Simulation summary

When an O atom (bonded to 2 In and 2 Zn; 2.58 Å from the defect) at interstitial H (charge -1; as H on metal; nearest metals Zn at 1.6 Å, Zn at 1.9 Å, In at 2.5 Å, Zn at 2.7 Å and In at 2.8 Å) in InGaZnO4 (amorphous, quench rate = 3 K/ps) is calculated with LAK on r²SCAN geometries (remark: such values missed their lab check; a learned potential made the glass; usually not the lowest form at this charge; includes a lasting rearrangement of the glass), the NQCC C_Q for ¹⁷O is -2.09 MHz.